Simulation summary

## D019 Mg0.25Cd0.75, relaxed using the r2SCAN functional
LAK + Boltzmann transport with a constant mean free path results
remark: the same calculation in r2SCAN missed its lab check
ordinary weak-field Hall coefficient at 295 K (negative if electron-like) (field along a): 1.14 ×10⁻¹⁰ m³/C
ordinary weak-field Hall coefficient at 295 K (negative if electron-like) (field along c): -1.22 ×10⁻¹⁰ m³/C
ordinary weak-field Hall coefficient at 295 K (negative if electron-like) (averaged over directions): 0.356 ×10⁻¹⁰ m³/C

## hexagonal Cr2Ta in P6_3/mmc, relaxed using the r2SCAN functional
PBEsol + Boltzmann transport with a constant relaxation time results
remark: the same calculation in r2SCAN missed its lab check on Hall coefficients for a constant mean free path; the mean Hall coefficient's sign depends on the scattering that is assumed
ordinary weak-field Hall coefficient at 295 K (negative if electron-like) (field along a): 0.435 ×10⁻¹⁰ m³/C
ordinary weak-field Hall coefficient at 295 K (negative if electron-like) (field along c): 5.27 ×10⁻¹⁰ m³/C
ordinary weak-field Hall coefficient at 295 K (negative if electron-like) (averaged over directions): 2.05 ×10⁻¹⁰ m³/C

## hexagonal GaPtZr in P-62m, relaxed using the r2SCAN functional
PBEsol + Boltzmann transport with a constant mean free path results
remark: the same calculation in r2SCAN missed its lab check; so anisotropic that a polycrystal's value can lie far from the mean; numerically unsure, as it hardly conducts in one direction
ordinary weak-field Hall coefficient at 295 K (negative if electron-like) (field along a): 0.165 ×10⁻¹⁰ m³/C
ordinary weak-field Hall coefficient at 295 K (negative if electron-like) (field along c): -9.46 ×10⁻¹⁰ m³/C
ordinary weak-field Hall coefficient at 295 K (negative if electron-like) (averaged over directions): -3.04 ×10⁻¹⁰ m³/C

## rock-salt zirconium carbide in Fm-3m, relaxed using the r2SCAN functional
PBEsol + Boltzmann transport with a constant relaxation time results
remark: the same calculation in r2SCAN missed its lab check on Hall coefficients for a constant mean free path; the mean Hall coefficient's sign depends on the scattering that is assumed
ordinary weak-field Hall coefficient at 295 K (negative if electron-like): -0.203 ×10⁻¹⁰ m³/C

## tetragonal Al2Zn2Ca in I4/mmm, relaxed using the r2SCAN functional
HSE06 + Boltzmann transport with a constant relaxation time results
remark: the same calculation in r2SCAN missed its lab check on Hall coefficients for a constant mean free path
ordinary weak-field Hall coefficient at 295 K (negative if electron-like) (field along a): 0.881 ×10⁻¹⁰ m³/C
ordinary weak-field Hall coefficient at 295 K (negative if electron-like) (field along c): 0.483 ×10⁻¹⁰ m³/C
ordinary weak-field Hall coefficient at 295 K (negative if electron-like) (averaged over directions): 0.748 ×10⁻¹⁰ m³/C

## orthorhombic CuLa2Ge6 in Amm2, r2SCAN-optimized geometry with lattice parameters b < a < c
HSE06 + Boltzmann transport with a constant relaxation time results
remark: the same calculation in r2SCAN missed its lab check on Hall coefficients for a constant mean free path; so anisotropic that a polycrystal's value can lie far from the mean
ordinary weak-field Hall coefficient at 295 K (negative if electron-like) (field along a): 5.56 ×10⁻¹⁰ m³/C
ordinary weak-field Hall coefficient at 295 K (negative if electron-like) (field along b): 11.5 ×10⁻¹⁰ m³/C
ordinary weak-field Hall coefficient at 295 K (negative if electron-like) (field along c): 3.05 ×10⁻¹⁰ m³/C
ordinary weak-field Hall coefficient at 295 K (negative if electron-like) (averaged over directions): 6.70 ×10⁻¹⁰ m³/C

## BaRhIn2 in Cmcm, r2SCAN structure, axes a < c < b
r2SCAN with spin–orbit coupling + Boltzmann transport with a constant mean free path results
remark: the same calculation in r2SCAN missed its lab check
ordinary weak-field Hall coefficient at 295 K (negative if electron-like) (field along a): -3.23 ×10⁻¹⁰ m³/C
ordinary weak-field Hall coefficient at 295 K (negative if electron-like) (field along b): 3.17 ×10⁻¹⁰ m³/C
ordinary weak-field Hall coefficient at 295 K (negative if electron-like) (field along c): 2.77 ×10⁻¹⁰ m³/C
ordinary weak-field Hall coefficient at 295 K (negative if electron-like) (averaged over directions): 0.905 ×10⁻¹⁰ m³/C

## hexagonal CuYSi in P6_3/mmc, relaxed using the r2SCAN functional
PBEsol + Boltzmann transport with a constant relaxation time results
remark: the same calculation in r2SCAN missed its lab check on Hall coefficients for a constant mean free path; the mean Hall coefficient's sign depends on the scattering that is assumed
ordinary weak-field Hall coefficient at 295 K (negative if electron-like) (field along a): 8.12 ×10⁻¹⁰ m³/C
ordinary weak-field Hall coefficient at 295 K (negative if electron-like) (field along c): 12.4 ×10⁻¹⁰ m³/C
ordinary weak-field Hall coefficient at 295 K (negative if electron-like) (averaged over directions): 9.56 ×10⁻¹⁰ m³/C

## hexagonal Mg2Ba in P6_3/mmc, relaxed using the r2SCAN functional
r2SCAN with spin–orbit coupling + Boltzmann transport with a constant relaxation time results
remark: the same calculation in r2SCAN missed its lab check on Hall coefficients for a constant mean free path; so anisotropic that a polycrystal's value can lie far from the mean
ordinary weak-field Hall coefficient at 295 K (negative if electron-like) (field along a): 5.63 ×10⁻¹⁰ m³/C
ordinary weak-field Hall coefficient at 295 K (negative if electron-like) (field along c): 4.63 ×10⁻¹⁰ m³/C
ordinary weak-field Hall coefficient at 295 K (negative if electron-like) (averaged over directions): 5.30 ×10⁻¹⁰ m³/C

## cubic In2PtLi in Fm-3m, relaxed using the r2SCAN functional
r2SCAN + Boltzmann transport with a constant mean free path results
remark: this method missed its lab check
ordinary weak-field Hall coefficient at 295 K (negative if electron-like): 2.42 ×10⁻¹⁰ m³/C

## orthorhombic Rh3Te2 in Cmcm, r²SCAN geometry, a < c < b setting
r2SCAN + Boltzmann transport with a constant mean free path results
remark: this method missed its lab check; the mean Hall coefficient's sign depends on the scattering that is assumed; the bands' parts of the mean Hall coefficient nearly cancel, so unequal scattering could change even its sign; so anisotropic that a polycrystal's value can lie far from the mean
ordinary weak-field Hall coefficient at 295 K (negative if electron-like) (field along a): -4.30 ×10⁻¹⁰ m³/C
ordinary weak-field Hall coefficient at 295 K (negative if electron-like) (field along b): 0.801 ×10⁻¹⁰ m³/C
ordinary weak-field Hall coefficient at 295 K (negative if electron-like) (field along c): 1.45 ×10⁻¹⁰ m³/C
ordinary weak-field Hall coefficient at 295 K (negative if electron-like) (averaged over directions): -0.682 ×10⁻¹⁰ m³/C

## hexagonal Zr3O in P6_322, relaxed using the r2SCAN functional
r2SCAN with spin–orbit coupling + Boltzmann transport with a constant mean free path results
remark: the same calculation in r2SCAN missed its lab check; a component's sign depends on the scattering that is assumed; so anisotropic that a polycrystal's value can lie far from the mean
ordinary weak-field Hall coefficient at 295 K (negative if electron-like) (field along a): -2.33 ×10⁻¹⁰ m³/C
ordinary weak-field Hall coefficient at 295 K (negative if electron-like) (field along c): 10.7 ×10⁻¹⁰ m³/C
ordinary weak-field Hall coefficient at 295 K (negative if electron-like) (averaged over directions): 2.02 ×10⁻¹⁰ m³/C

## Ag2Te2O7 in Imma, r2SCAN structure, axes a < c < b
PBEsol + Boltzmann transport with a constant relaxation time results
remark: the same calculation in r2SCAN missed its lab check on Hall coefficients for a constant mean free path; it has a gap, or nearly one, in some functional, so may be no metal; so anisotropic that a polycrystal's value can lie far from the mean
ordinary weak-field Hall coefficient at 295 K (negative if electron-like) (field along a): -190 ×10⁻¹⁰ m³/C
ordinary weak-field Hall coefficient at 295 K (negative if electron-like) (field along b): -148 ×10⁻¹⁰ m³/C
ordinary weak-field Hall coefficient at 295 K (negative if electron-like) (field along c): -158 ×10⁻¹⁰ m³/C
ordinary weak-field Hall coefficient at 295 K (negative if electron-like) (averaged over directions): -165 ×10⁻¹⁰ m³/C

## FeB-type titanium monosilicide in Pnma, lattice constants b < c < a
r2SCAN + Boltzmann transport with electron-phonon scattering results
remark: this method missed its lab check on Hall coefficients for a constant mean free path
ordinary weak-field Hall coefficient at 295 K (negative if electron-like) (field along a): -12.4 ×10⁻¹⁰ m³/C
ordinary weak-field Hall coefficient at 295 K (negative if electron-like) (field along b): -27.3 ×10⁻¹⁰ m³/C
ordinary weak-field Hall coefficient at 295 K (negative if electron-like) (field along c): -0.573 ×10⁻¹⁰ m³/C
ordinary weak-field Hall coefficient at 295 K (negative if electron-like) (averaged over directions): -13.4 ×10⁻¹⁰ m³/C
phonon-limited Hall mobility at 295 K (from the means over directions): 66 cm²/(V s)

## tetragonal Cu6Ca2P5 in I4/mmm, relaxed using the r2SCAN functional
LAK + Boltzmann transport with a constant mean free path results
remark: the same calculation in r2SCAN missed its lab check
ordinary weak-field Hall coefficient at 295 K (negative if electron-like) (field along a): 15.8 ×10⁻¹⁰ m³/C
ordinary weak-field Hall coefficient at 295 K (negative if electron-like) (field along c): 7.37 ×10⁻¹⁰ m³/C
ordinary weak-field Hall coefficient at 295 K (negative if electron-like) (averaged over directions): 13.0 ×10⁻¹⁰ m³/C

## orthorhombic CdPd2Ca2 in Immm, relaxed using the r2SCAN functional, a the shortest axis and c the longest
r2SCAN + Boltzmann transport with a constant mean free path results
remark: this method missed its lab check; the bands' parts of the mean Hall coefficient nearly cancel, so unequal scattering could change even its sign
ordinary weak-field Hall coefficient at 295 K (negative if electron-like) (field along a): -0.114 ×10⁻¹⁰ m³/C
ordinary weak-field Hall coefficient at 295 K (negative if electron-like) (field along b): -0.127 ×10⁻¹⁰ m³/C
ordinary weak-field Hall coefficient at 295 K (negative if electron-like) (field along c): -0.825 ×10⁻¹⁰ m³/C
ordinary weak-field Hall coefficient at 295 K (negative if electron-like) (averaged over directions): -0.355 ×10⁻¹⁰ m³/C